compound	symmetry	case	theory	remark	result
clean Si(100)-p(2×2) (buckled dimers) + 13.5 F/nm²	-	one impact of a neutral 15 eV Ar atom, θ_i = 0°, b = 0.72 Å from F at +1.0 Å and 1.81 Å from Si at −0.2 Å relative to the top, T_slab = 0 K	PBEsol on r²SCAN geometries	not checked against measurements; one trajectory, not a mean	lasting energy change (of the relaxed slab and whatever left it, at rest, over the untouched slab and the free projectile) 1.78 eV
F adsorbed on clean GaAs(110), coverage 3.0 nm⁻²	-	reaction HF(g) → F(surface) + 1/2 H2(g), 1.35 nm^2 surface supercell	RPBE//r²SCAN+rVV10	r2SCAN+rVV10 missed its lab check on metals; a rebuilt layer, which a real surface needn't reach	mean reaction energy (from zero up to this coverage) -0.53 eV
GaN	-	Sc substituting for Ga paired with Ge substituting for Ga (Sc_Ga–Ge_Ga), charge +1, atom: Sc with 4 N at 2.05 to 2.10 Å, part of the defect	r²SCAN	-	Bader charge of Sc (ground state) 1.88 e
the transition state for diffusion of P into the Al-terminated Al3Ti(110) surface	-	1.4 P atoms/nm², between its most stable site on the surface and that up to 2.15 Å deep	rev-vdW-DF2	the saddle leads to a state with a displaced host atom	vibrational frequency of P in the fixed host (lower of two modes across the path) 277 cm⁻¹; vibrational frequency of P in the fixed host (higher of two modes across the path) 329 cm⁻¹
N2/Rh(111) precovered with hfac at a density of 1.3 nm⁻²	-	1.57 nm² cell, hfac: hexafluoroacetylacetonate	optB88-vdW//rev-vdW-DF2	the same calculation in rev-vdW-DF2 missed its lab check on clean surfaces; the clean surface's cell may differ in width	change in adsorption energy from the clean surface (positive if weaker) -0.09 eV
gaseous MnEt(CO)4⁺	-	doublet, cation of: tetracarbonyl(ethyl)manganese	B2GP-PLYP-D3(BJ)//ωB97X-D3(BJ)	-	electronic energy of the quartet relative to the doublet 1.17 eV
amorphous InGaO_x (In/Ga = 1/2)	-	O atom (bonded to 3 In and 1 Ga; 2.69 Å from the defect) at an O vacancy holding two H (charge 0; as two H on metals; the missing O was bonded to 1 In and 2 Ga; nearest metals Ga at 2.0 Å, Ga at 2.2 Å, In at 2.3 Å, Ga at 2.8 Å and Ga at 3.5 Å)	LAK on r²SCAN geometries	such values missed their lab check; a learned potential made the glass	quadrupole coupling C_Q of ¹⁷O 2.04 MHz
clean (010)-oriented NiSi surface (Pnma convention, b shorter than a and c)	-	C atom (bonded to 3 H and N; one of 6 alike) of intact adsorbed ZrCp(NMe2)3, adsorbate coverage of 0.44 per nm²	r²SCAN ΔSCF on r²SCAN+rVV10 geometries	not checked against measurements; the thin slab distorts; the surface is metastable, as it has a lower form; partly dissociated, with a bond stretched by over 18%	initial-state part of the C 1s shift (relative to C bonded to 3 H and N in gaseous ZrCp(NMe2)3, after adding the adsorbate-free surface's work function) 1.48 eV
amorphous multicomponent oxide with In, Ga and Zn cations in a mole ratio of 2:1:3	-	O atom (bonded to 1 In and 2 Zn; 3.71 Å from the defect) at interstitial H (charge -1; as H on metal; nearest metals Ga at 1.6 Å, In at 2.1 Å, In at 2.9 Å, Zn at 3.4 Å and Ga at 3.7 Å)	HSE06 on r²SCAN geometries	such values missed their lab check; a learned potential made the glass; usually not the lowest form at this charge; includes a lasting rearrangement of the glass	quadrupole coupling C_Q of ¹⁷O 5.62 MHz
wurtzite AlN with Ca on 16.7% of the cation sites and Sn on 16.7% of the cation sites	-	stress-free, one quasi-random Al32Ca8Sn8N48 cell, uniform polarization reversal through the layered hexagonal structure	r²SCAN+rVV10	-	volume per cation site (at the transition state) 23.05 Å³; c/a ratio (at the transition state) 1.283; calculated band gap (at the transition state) 1.29 eV
A-La2O3	-	H in an interstitial position paired with Ge substituting for La (H_i–Ge_La), charge +2, atom: Ge with 4 O at 1.77 to 1.80 Å, part of the defect	HSE06 ΔSCF on r²SCAN geometries	such values missed their lab check	core-level Ge 2p binding-energy shift (relative to Ge on La's site at charge +1) 0.10 eV
gas-phase ligand exchange MoO2(acac)2 + Al(CH3)3 → MoO2(acac)(CH3) + Al(acac)(CH3)2	-	acac: acetylacetonate	PW6B95-D3(BJ)//ωB97X-D3(BJ)	not checked against measurements	activation enthalpy at 298 K (from separated reactants, singlet path) -24.6 kJ/mol
Nb_Ni in the outermost plane of δ-Ni2Si(100) (Ni termination)	-	indices refer to a cell with b < a < c	rev-vdW-DF2	this method missed its lab check on pure metals; the clean slab may be magnetic	substitution energy (Nb taken from solid Nb, Ni returned to ferromagnetic solid Ni) 1.13 eV
CH3CH2OH on N(CH3)2-precovered Mo(110) (4.5 N(CH3)2/nm²)	-	cell cross-section 1.12 nm^2	rev-vdW-DF2	the layer rearranges into a higher form than its reference, and a lower one may exist	longest C-H bond length within the adsorbate 1.11 Å; C-C bond length within the adsorbate 1.51 Å; C-O bond length within the adsorbate 1.43 Å; O-H bond length within the adsorbate 0.99 Å
the aqueous conversion of [Fe(C2H4NO2)(OH)(H2O)3] (octahedral, quintet, ligand bound by 1 amine N and 1 carboxyl O) to [Fe(C2H4NO2)(OH)(H2O)] (tetrahedral, quintet, ligand bound by 1 amine N and 1 carboxyl O)	-	balanced by liquid water; ligand, in any protonation state: glycinate	LC-ωPBE-D3(BJ)/SMD//B3LYP-D4 with no outer waters	not checked against measurements	standard Gibbs energy change at 25 °C -5.7 kJ/mol
Ru30Si45N25 in amorphous form	-	simulated melt quench, clamped nuclei	r²SCAN + Kubo-Greenwood on PBEsol geometries	this method missed its lab check on glasses; the true value may be far higher, owing to localization; glasses richer in Si come out far too low; quenched so fast that a real film may be bonded otherwise; a learned potential made the glass	residual resistivity 781 μΩ cm
normal spinel MgAl2O4	-	Ni in an interstitial position (Ni_i)	DD-RSH-CAM	a lower state may be missing; this method missed its lab check on levels	emission width at 300 K (hole capture at charge +1) 0.92 eV
Cl/NH-terminated β-Si3N4(0001) (6.0 Cl/nm², 6.0 NH/nm²)	-	etch step (*N)2(*NH)SiCl + HCl(g) + H2O(g) → (*N)2SiCl2···*NH2 + H2O(g) (HCl adding across the Si-N back bond (to *NH), with H2O as the proton's relay), supercell cross-section 1.50 nm²	transition-state theory on HSE06-D3(BJ)//r²SCAN+rVV10	r2SCAN+rVV10 missed its lab check on barriers; a higher saddle may lie on the way; a lower path may exist; the products lie above the transition state	log10 of the rate constant of crossing the barrier in s⁻¹ (from the adsorbed state, 25 °C) -28.4; log10 of the rate constant of crossing the barrier in s⁻¹ (from the adsorbed state, 250 °C) -12.6; log10 of the rate constant of crossing the barrier in s⁻¹ (from the adsorbed state, 600 °C) -4.4
diffusion of the pair of substitutional Ru and a vacancy on Cu sites in bulk θ-CuAl2	-	-	RPBE	not checked against measurements; a path might leave an antisite behind	migration barrier 1.77 eV
gaseous Cu(acac)(thf)	-	name: (acetylacetonato)(tetrahydrofuran)copper	ωB97M-V without VV10//ωB97X-D3(BJ)	not checked against measurements	mean static electronic polarizability 21.7 Å³
Ru_i in amorphous TeO2	-	charge q = +4, E_F − E_VBM = E_g/2, mean of the per-cell minimum-energy sites	PBEsol on r²SCAN geometries	not checked against measurements; a learned potential made the glass	solution energy (against bulk Ru) 2.16 eV; solution energy (against a free Ru atom) -5.60 eV
H* + MoH2* → H2* + MoH* on Si-terminated Mo5Si3(110)	-	-	RPBE//rev-vdW-DF2	a much lower path may exist	activation barrier from the separately adsorbed reactants 1.93 eV
gaseous Ir(O)H	-	name: hydridooxoiridium	binary-encounter-Bethe (BEB) theory on G0W0 levels//ωB97X-D3(BJ)	not checked against measurements	peak total electron-impact ionization cross section 8.66 Å²; electron energy at the peak of the ionization cross section 76 eV
Ni at the interface of a Σ7 (0001) twist bicrystal of hcp Ru	-	solute concentration per unit boundary area: 0.75 nm⁻²	GGA-PBEsol	the same calculation in r2SCAN missed its lab check	segregation energy from its most stable site in bulk Ru (negative if bound) (most stable site) -0.39 eV
amorphous SiO2 with 4.1 OH/nm²	-	band of the antisymmetric Si-O stretch of O bonded to C and Si (mixed with the O-C stretch of CH3 bonded to O; one mode per cell) at the reacting site after the step O-H* + Si(nPr)(OMe)3 → O-Si(OMe)3* + C3H8, supercell cross-section 1.5 nm²	rev-vdW-DF2	one small patch, and a learned potential made the glass; the product may have lower forms	mean length of the stretching bonds 1.628 Å
4H-SiC	-	interstitial C paired with vanadium substituting for Si, 4H polytype, charge +2, spin 1/2, on the quasi-cubic site of Si, about Cs symmetry, nucleus: C with 3 Si at 1.86 to 1.91 Å and 1 V at 1.89 Å, 1.89 Å from the atom with the most spin, mean of 2 alike	r²SCAN on HSE06 geometries	in a test radical the isotropic part was over 25% off the all-electron value	isotropic ¹³C hyperfine coupling a 1.85 MHz; axial ¹³C hyperfine coupling b (A∥ = a + 2b) 5.08 MHz
As on Si's site near the interface of SiO2 on Si(001) (model 3)	-	distance to interface 2 = 1.6 Å, in a-SiO2, O coordination number 4	HSE	one site in one model; shallow levels aren't counted	stable charge with the Fermi level at the VBM of Si 1 e; stable charge with the Fermi level at the CBM of Si -1 e
Pca2₁ HfO2 with 3.12% Y on cation sites and 1.56% F on anion sites	-	zero stress, one Hf31YO63F special quasirandom structure (SQS)	r²SCAN+rVV10	-	mean polar displacement of the anions from their fluorite sites 0.285 Å
bilayer of H-WSeTe (Te-W-Se from the bottom) on H-WSeTe (Se-W-Te from the bottom) in AbA AbA stacking	-	site letters run upward through the stack, cations lowercase and anions uppercase	DFT-LDA	not checked against measurements	energy relative to AbA BcB stacking 69.28 meV per unit cell; interlayer spacing between the facing atomic planes 4.217 Å
TiAlN2	I4_1/amd	Rh diffusion by exchange with a vacancy, atomically ordered alloy, impurity substituting for nitrogen and paired with a vacant nitrogen site	PBEsol on r²SCAN geometries	the same calculation in r2SCAN missed its lab check	activation energy of diffusion at a fixed vacancy concentration 2.64 eV
1.56 at.% V-substituted Ge (Fd-3m, impurity density 6.8×10²⁰ cm⁻³)	-	periodic array of neutral dopants, at the undoped r2SCAN lattice, conduction band edge taken at L	r²SCAN	not checked against measurements	change from spin-orbit coupling in the Fermi level's depth in the band (undoped host with as many holes in rigid bands) 0.091 eV
SiH4 adsorbed on Si-terminated tetragonal MoSi2(112) precovered with 2.4 (CH3)3CN per nm²	-	1.65 nm² cell	r²SCAN+rVV10//rev-vdW-DF2	the same calculation in rev-vdW-DF2 missed its lab check on clean surfaces	adsorption energy (negative if bound) -0.26 eV